Computed values

PBEsol gives a (001) slab of Mg2O3Zn [Immm, orthorhombic] (4.5 Å film) an electron affinity χ of 3.49 eV.
PBEsol gives a (100) slab of InN6Sc5 [C2/m, monoclinic] (9.5 Å film) a computed band gap of 0.53 eV.
PBEsol gives an In-on-Cd substitution (site 2 of 5) in ordered CdS0.2Se0.8 [Cm, monoclinic] (1 in 15) a lattice constant a of 7.424 Å, a lattice constant b of 4.287 Å, a unit-cell edge length c of 17.67 Å, a ⟨d⟩ from the doped site to its 4 NNs of 2.656 Å and a volume change per atom of 1.165 %.
MS2 predicts that a neutral Si interstitial in 6R-CaSi2 [R-3m] (24-atom cell) has a DOS near E_F (about ±0.4 eV) of 0.207 states/eV per atom.
PBE predicts that a sheet of InSbTe3 (remark: doubtful) has an E_vac − E_VBM of 5.17 eV.
r²SCAN gives NNbTa [P31m, trigonal] a DOS near E_F (about ±0.4 eV) of 0.369 states/eV per atom.
LDA gives an atomically thin sheet of Se4SnZr [P2/m, monoclinic] (2 layers) an E_vac − E_F of 6.07 eV.
PBEsol gives a substitutional Ba impurity in Sr [Fm-3m, cubic] (1 in 27) (remark: doubtful) a ΔE_sub of -0.06 eV.
WC predicts that Ga6NP5 [P31m, trigonal] has a harmonic average of the effective mass of holes over crystal directions of 0.228 m_e.
PBE predicts that a (100) film of Al2Cu (about 9 Å thick, with Co for the outermost Al) has a net spin moment of 0.13 μB per atom.
PET-MAD-S 1.6 (machine-learned potential) gives a (10-10) slab of C3V2W [P-62c, hexagonal] (12.8 Å film) a surface energy σ of 3.64 J/m^2.
LDA gives F substituting for S in a sheet of SnSSe (8.33% F) (remark: doubtful) an E_vac − E_F of 5.53 eV.